Computed values

DFT-PBEsol run on SnSi2Ge3 [No. 44] (remark: doubtful: the gap is so narrow that the bands may be inverted) finished: mh* (harmonic average over directions) = 0.081 m₀
PBE+D3 run on CuAlNCl [P3m1] (remark: doubtful) finished: mh* (harmonic average over directions) = 3.685 m₀
r2SCAN+D3(BJ) run on HfSSe [No. 11], 2D sheet, 1-layer slab finished: mh* (harmonic average over directions) = 0.227 m₀
PBE+D3(BJ) run on AuBr [No. 138], 2D sheet, 1-layer slab finished: mh* (harmonic average over directions) = 0.543 m₀
PBE+D3 run on tetragonal BaSnF4, 2D sheet, thickness of 2 layers (remark: doubtful) finished: mh* (harmonic average over directions) = 2.165 m₀
DFT (r2SCAN) run on MoSeTe [Cm], sheet, 1 layer finished: mh* (harmonic average over directions) = 0.771 m₀
DFT-PBEsol run on Y2GaN3 [No. 146] finished: mh* (harmonic average over directions) = 0.744 m₀
vdW-DF run on cubic SrF2 [Fm-3m] finished: mh* (harmonic average over directions) = 2.381 m₀
GFN1-xTB (tight binding) run on B6P5N [No. 157] finished: mh* (harmonic average over directions) = 0.369 m₀, isotropic shear modulus μ (Hill approximation) = 155.9 GPa, Young's modulus E in the Hill approximation = 365.9 GPa, highest phonon frequency at q = 0 for the cell used in the calculation = 842.7 cm-1, enthalpy of mixing ΔH_mix from the P63mc end members BN and BP = 139.8 meV atom⁻¹, Hill-averaged Poisson ratio = 0.173
DFT (LDA) run on ordered Mg0.5Zn0.5Se [No. 160] finished: mh* (harmonic average over directions) = 0.270 m₀
DFT (LDA) run on 2H-PbI2 finished: mh* (harmonic average over directions) = 0.612 m₀
DFT-PBE run on Sr4H4Br3Cl [No. 107] finished: mh* (harmonic average over directions) = 0.815 m₀, isotropic shear modulus μ (Hill approximation) = 18.27 GPa, Young's modulus E in the Hill approximation = 45.86 GPa, highest phonon frequency at q = 0 for the cell used in the calculation = 936.0 cm-1, enthalpy of mixing ΔH_mix from the P4/nmm end members SrHBr and SrHCl = 4.270 meV atom⁻¹, Hill-averaged Poisson ratio = 0.255
DFT-PBEsol run on rock-salt PbTe [Fm-3m] finished: mh* (harmonic average over directions) = 0.099 m₀, highest phonon frequency at q = 0 for the cell used in the calculation = 80.33 cm-1 [lab value: hole mass = 0.3 m_e (polycrystal, 1e+20 carriers per cm³, 298 K, p-type, free-carrier optical mass, tentative value, two valence bands probably occupied, infrared reflectivity)]
DFT-PBEsol run on Na5LiC6 [No. 44] (remark: doubtful) finished: mh* (harmonic average over directions) = 2.221 m₀
DFT (r2SCAN) run on La3Y3Nb2O14 [No. 5] finished: mh* (harmonic average over directions) = 1.753 m₀
PBEsol+D3 run on Cd4STeSe2 [No. 6] (remark: doubtful) finished: mh* (harmonic average over directions) = 0.140 m₀
DFT-PBE run on Al4B2P5N [No. 1] finished: mh* (harmonic average over directions) = 0.436 m₀, enthalpy of mixing ΔH_mix from the P31m end members Al6P5N and B6P5N = 82.04 meV atom⁻¹
DFT-PBEsol run on Zn3GaBN4 [No. 9] finished: mh* (harmonic average over directions) = 0.944 m₀
rev-vdW-DF2 run on ordered Hf0.5Zr0.5Br4 [No. 3] (remark: doubtful) finished: mh* (harmonic average over directions) = 1.248 m₀
DFT (LDA) run on Hf2SnGeO8 [No. 71] finished: mh* (harmonic average over directions) = 1.654 m₀
DFT (LDA) run on theophrastite (H2NiO2), 2D sheet, thickness of 3 layers finished: mh* (harmonic average over directions) = 1.125 m₀, largest local magnetic moment (spin contribution) = 1.577 μ_B
DFT-PBE run on rhombohedral GeSe [No. 160], 2D sheet, thickness of 2 layers finished: mh* (harmonic average over directions) = 1.408 m₀
DFT-PBE run on Sc5AlN6 [No. 157] finished: mh* (harmonic average over directions) = 0.382 m₀, isotropic shear modulus μ (Hill approximation) = 68.74 GPa, Young's modulus E in the Hill approximation = 180.4 GPa, highest phonon frequency at q = 0 for the cell used in the calculation = 647.4 cm-1, Hill-averaged Poisson ratio = 0.312, polycrystalline longitudinal sound velocity = 8.401 km/s
r2SCAN+D3(BJ) run on tetragonal CuI, 2D sheet, 1-layer slab (remark: doubtful) finished: mh* (harmonic average over directions) = 0.758 m₀
r2SCAN+rVV10 run on Hf2SnS6 [C2/m], sheet, 2 layers finished: mh* (harmonic average over directions) = 0.455 m₀
WC run on Ga2AlAsSb2 [No. 44] (remark: doubtful: the gap is so narrow that the bands may be inverted) finished: mh* (harmonic average over directions) = 0.060 m₀
DFT-PBEsol run on InGaSbP [No. 24] (remark: doubtful: the gap is so narrow that the bands may be inverted) finished: mh* (harmonic average over directions) = 0.060 m₀
RPBE run on Cd2MgZn3O6 [No. 8] finished: mh* (harmonic average over directions) = 0.505 m₀, enthalpy of mixing ΔH_mix from the Cm end members CdZn2O3 and CdMg2O3 = -2.023 meV atom⁻¹
DFT-PBEsol run on ordered Mg0.25Zn0.75O [No. 38] finished: mh* (harmonic average over directions) = 0.625 m₀
PBE+D3(BJ) run on Hf2ZrTiN4Br4 [Fmm2], sheet, 1 layer finished: mh* (harmonic average over directions) = 0.371 m₀
r2SCAN+D3(BJ) run on SnO2 [P63mc], sheet, 2 layers (remark: doubtful) finished: mh* (harmonic average over directions) = 5.210 m₀
DFT (r2SCAN) run on WSSe [No. 164], 2D sheet, 1-layer slab finished: mh* (harmonic average over directions) = 0.457 m₀